Computed values

[r²SCAN+rVV10 and r²SCAN] dipotassium disulfide (P-62m): elastic stiffness constant C11 = 38.0 GPa, elastic stiffness constant C12 = 19.4 GPa, elastic stiffness constant C13 = 14.6 GPa, elastic stiffness constant C33 = 30.1 GPa, elastic stiffness constant C44 = 13.6 GPa
[r²SCAN+U and HSE06] LaNiTeO₆ (C2): elastic stiffness constant C11 = 238 GPa, elastic stiffness constant C12 = 110 GPa, elastic stiffness constant C13 = 96.0 GPa, elastic stiffness constant C22 = 255 GPa, elastic stiffness constant C23 = 94.0 GPa, elastic stiffness constant C33 = 191 GPa
[r²SCAN+rVV10 and r²SCAN] ZnAlSbTe (R3m): elastic stiffness constant C11 = 97.4 GPa, elastic stiffness constant C12 = 35.0 GPa, elastic stiffness constant C13 = 29.1 GPa, elastic stiffness constant C33 = 105 GPa, elastic stiffness constant C44 = 25.2 GPa, elastic stiffness constant C14 = -8.6 GPa
[r²SCAN+rVV10 and HSE06] C5H11CoNO7S (P21): elastic stiffness constant C44 = 19.3 GPa, elastic stiffness constant C55 = 5.4 GPa, elastic stiffness constant C66 = 11.5 GPa, elastic stiffness constant C15 = -3.6 GPa, elastic stiffness constant C25 = -0.8 GPa, elastic stiffness constant C35 = -1.9 GPa
[r²SCAN and PBEsol] Gd₄Al₄O₁₁ (Pm): elastic stiffness constant C46 = 0.2 GPa